Computed values

Compound  Symmetry  Method  Atomic volume [A^3/atom]
InTiHfN  P-3m1, No. 164  DFT (PBEsol)  15.3